crystal, symmetry, case, functional, remark, "change in the relaxed work of separation per Ag atom (its segregation energy from the crystal to the new surface, negative if it embrittles) [eV]", relative change in the relaxed work of separation (from the pure crystal's) [%]
Mo, Im-3m, "cleavage through a sheet of Ag on Mo sites in the (100) plane, 2.52 Ag per nm² or 1 per 4 primitive cells of the plane, neutral cell, cut between atomic planes 1.58 Å apart", r2SCAN, this method missed its lab check; r2SCAN probably overstates the clean faces' magnetism, -2.83, -16.8